Computed values

tetragonal TiSrO3, Al-on-Ti substitution, charge +1, spin 1, about C1 symmetry, nucleus: Sr with 12 O at 2.66 to 2.86 Å, 2.84 Å from the atom with the most spin by HSE06 (remark: some of the distortion may be the host's own) => ⁸⁷Sr quadrupole coupling e²Qq/h 12.8 MHz, asymmetry of the EFG tensor 0.16, Voronoi spin population of the atom -0.005 electrons, integrated s spin density inside the atomic PAW sphere -0.004 electrons, d-projected spin magnetization within the atom's PAW sphere -0.004 electrons